Simulation summary

r2SCAN+rVV10 run on otherwise H-terminated Si(110), band of the Si-H stretch of SiH bonded to three Si (2 modes per cell) beside the reacting site before the step PH3(g) → PH2* + H* (at two bonded surface atoms (bare Si and bare Si)), cell area 1.3 nm² finished: mean length of the stretching bonds = 1.496 Å, Cartesian force constant between the bond's two atoms (along the bond) = 15.7 eV/Å²
PBEsol run on Mo(110), with half a layer of O in threefold hollows (2×1), band of the N-N stretch of NH2 bonded to Mo and N (mixed with the wag of NH2 bonded to Mo and N; one mode per cell) at the reacting site after the step N2H4 → NHNH2* + H* (N2H4 dissociates at a bond to H), 1.1 nm² cell (remark: the product may have lower forms) finished: mean length of the stretching bonds = 1.419 Å
rev-vdW-DF2 run on α-cristobalite SiO2(101) surface with 4.9 single silanol groups per nm², band of the antisymmetric C-H stretch of CH3 bonded to N (the higher in wavenumber of 2 such; 9 modes per cell) at the reacting site after the step Zn-O-H* + Hf(NMe2)4 → Zn-O-Hf(NMe2)3* + HNMe2 (earlier: ZnMe2 binds at O-H and loses Me as CH4, then H2O replaces the grafted group's Me with OH, releasing CH4), cell area 1.6 nm² (remark: the product may have lower forms) finished: mean length of the stretching bonds = 1.105 Å
PBEsol run on TiN(111), with a full layer of O in the places of the next N, and H on one O in three, band of the symmetric Si-C stretch of CH3 bonded to Si (one mode per cell) at the reacting site after the step O-H* + SiMe3(NMe2) → O-SiMe3* + HNMe2, 0.9 nm² cell (remark: an idealized termination; the product may have lower forms) finished: mean length of the stretching bonds = 1.865 Å
r2SCAN+rVV10 run on amorphous HfO2 slab bearing 6.7 F atoms per nm² of surface, band of the Hf-F stretch of F bonded to two Hf (3 modes per cell), cell area 1.2 nm² (remark: one small patch, and a learned potential made the glass) finished: mean length of the stretching bonds = 2.083 Å, Cartesian force constant between the bond's two atoms (along the bond) = 8.5 eV/Å²
rev-vdW-DF2 run on hydroxylated m-ZrO2(001) surface at a bridging OH coverage of 7.5 nm⁻², band of the O-H stretch of OH bonded to two Zr (one mode per cell) at the reacting site after the step O-H* + HfCl4 → O-HfCl3* + HCl, cell area 1.1 nm² (remark: the product may have lower forms) finished: mean length of the stretching bonds = 0.972 Å
PBEsol run on pristine Ir(111) slab, band of the antisymmetric C-H stretch of CH2 bonded to C and Zn (mixed with the antisymmetric C-H stretch of CH3 bonded to C; one mode per cell) at the reacting site after the step ZnEt2 → ZnEt* + Et*, cell area 1.0 nm² (remark: the product may have lower forms) finished: mean length of the stretching bonds = 1.105 Å
PBEsol run on hydroxylated α-Al2O3(0001), with 15.3 bridging OH per nm², band of the Al-O stretch of OH bonded to two Al and Ru (2 modes per cell) at the reacting site after the step Ru(dmbd)(CO)3 → Ru(dmbd)(CO)2* + CO (dmbd = 2,3-dimethylbutadiene), 1.4 nm² cell (remark: the product may have lower forms) finished: mean length of the stretching bonds = 1.892 Å
rev-vdW-DF2 run on pristine Rh(111) slab, band of the symmetric Rh-C stretch of C bonded to O and three Rh (mixed with the skeletal bend at Rh bonded to C and 9 Rh; motion of the slab's own bonds; one mode per cell) at the reacting site after the step CoCp(CO)2 → Co(C5H5)(CO)* + CO*, cell area 1.0 nm² (remark: the product may have lower forms) finished: mean length of the stretching bonds = 2.073 Å
r2SCAN+rVV10 run on (0001) surface of β-Si3N4 bearing 6.0 NH2 and 6.0 NH per square nanometer, band of the C-H stretch of CH3 bonded to N (mixed with the antisymmetric C-H stretch of CH3 bonded to N; the higher in wavenumber of 2 such; 2 modes per cell) at the reacting site before the step N-Hf(NH2)(NMe2)2* + NH3 → N-Hf(NH2)2(NMe2)* + HNMe2 (earlier: Hf(NMe2)4 binds at N-H and loses NMe2 as HNMe2, then NH3 replaces the grafted group's NMe2 with NH2, releasing HNMe2), cell area 1.5 nm² finished: mean length of the stretching bonds = 1.093 Å, Cartesian force constant between the bond's two atoms (along the bond) = 29.4 eV/Å², share of the named motion in the band = 76 %
r2SCAN+rVV10 run on amorphous InGaZnO4 slab bearing 6.9 OH per square nanometer of surface, band of the O-H stretch of OH bonded to Ga and In (one mode per cell) at the reacting site after the step O-H* + O-HfCl3* → (O)2HfCl2* + HCl (earlier: HfCl4 binds at O-H and loses Cl as HCl), cell area 1.2 nm² (remark: one small patch, and a learned potential made the glass; the product may have lower forms) finished: mean length of the stretching bonds = 0.963 Å, Cartesian force constant between the bond's two atoms (along the bond) = 49.6 eV/Å²
rev-vdW-DF2 run on pristine Ru(0001) slab, band of the C-H stretch of CH3 bonded to N (the 6th highest in wavenumber of 7 such; 4 modes per cell) at the reacting site after the step Ta(NMe2)5 → Ta(NMe2)4* + NMe2*, cell area 1.0 nm² (remark: the product may have lower forms) finished: mean length of the stretching bonds = 1.121 Å